First-principles data

rev-vdW-DF2 gives an ordered monolayer of the amine C4H11N (R-NH2 → RNH2*, R = butyl) on pristine RuO2(110) (2.55 molecules per nm², 1 per cell) (remark: r2SCAN+rVV10's magnetism here may be an artefact; without spin, though the layer may be magnetic) a number of gauche defects in the tails of 0 per cell, an average number of bonds formed with the substrate of 1 per molecule and a molecule–substrate bond length d(N–Ru) of 2.15 Å.